r2SCAN-D4//ωB97X-D3(BJ) predicts that the protolytic elimination of HBr from TaBr5 + CH3CH2OH to form Ta(CH3CH2O)Br4 in the gas phase (remark: the same calculation in ωB97M-V missed its lab check on transition metals' reaction enthalpies) has a reaction enthalpy at 298 K of -45.2 kJ/mol.
a mean-field microkinetic model on optB88-vdW//rev-vdW-DF2 (worse than guessing on published processes) gives the Rh(hfac)(CO)2/O2 thermal ALD process for Rh on Rh(211) (doses: 10 Pa for 2 s then 100 Pa for 10 s, with 5 s purges, hfac: hexafluoroacetylacetonate) (remark: this model missed its lab check; every site acts as a step edge in the model; the precursor already loosens a ligand as it lands; the model has no sink for the precursor's carbon, so any that stays limits growth; crowding rests on a rough rule; saturation is unsure, as dense layers rebuild the surface; no growth of Rh, with solid RhO2 favoured; that may be false, as this functional puts deposition too far uphill) a net Rh growth per cycle (100 °C) of 0.00 atoms/nm², a net Rh growth per cycle (200 °C) of 0.00 atoms/nm² and a net Rh growth per cycle (300 °C) of 0.00 atoms/nm².
r2SCAN+rVV10 gives a 3-atom Pd cluster on TiN(111), with a full layer of F in the places of the next N (lowest heaped or upright form) (remark: an idealized termination) a shortest Pd-Pd distance within the cluster of 2.50 Å, a shortest distance to a surface F atom of 2.30 Å, a net Bader charge on the cluster of -0.08 e, a net Hirshfeld spin moment on the cluster of 1.1 μB and an adhesion energy against the free cluster frozen in this shape (positive if bound) of 0.95 eV.
G0W0@ωB97X-D3(BJ)//ωB97X-D3(BJ) predicts that gaseous SiH2(NHtBu)2 (name: bis(tert-butylamino)silane (BTBAS)) has a binding energy of occupied level 13 (counted from the highest, with levels of like energy grouped) of 15.3 eV, a binding energy of occupied level 14 (counted from the highest, with levels of like energy grouped) of 15.6 eV, a binding energy of occupied level 15 (counted from the highest, with levels of like energy grouped) of 16.1 eV, a binding energy of occupied level 16 (counted from the highest, with levels of like energy grouped) of 17.3 eV, a binding energy of occupied level 17 (counted from the highest, with levels of like energy grouped) of 18.4 eV and a binding energy of occupied level 18 (counted from the highest, with levels of like energy grouped) of 18.8 eV.